Calculated properties

- CuBiOTe (P4/nmm, no. 129), neutral O vacancy defect (Vac_O), 32-atom cell: PBEsol density of states within about 0.4 eV of the Fermi level 0.160 states/eV per atom